Ru_i in a-SiCN:H ([H] = 39 at.%), charge state q = +1, lowest-energy site per supercell, averaged over supercells | r2SCAN (remark: this method missed its lab check; the glass is a bond-switching model) | distance from Ru to its nearest atom: 1.65 Å
Ge3≡Ge• dangling bond near the GeO$_2$/Ge(111) interface, located in Ge, interface 1 at a distance of 1.0 Å | r2SCAN (remark: one site in one model; shallow levels aren't counted) | stable charge across the gap of Ge: -1 e